V<sub>2</sub>CrTi (P4/mmm, #123) was studied in LDA, where its density of states N(E) averaged over approximately E<sub>F</sub> ± 0.2 eV equals 1.595 states/eV per atom and its ⟨v<sub>F</sub>⟩ equals 3.613 10⁵ m/s.